{"compound": "NbTaK2O6", "space_group": "R3m", "method": "DFT-PBE", "remark": "doubtful", "conduction-band effective mass [m0]": 0.63}
{"compound": "Al3PAs2", "space_group": "Imm2", "system": "+2% uniaxial strain along [010]", "method": "DFT-PBEsol", "conduction-band effective mass [m0]": 0.32}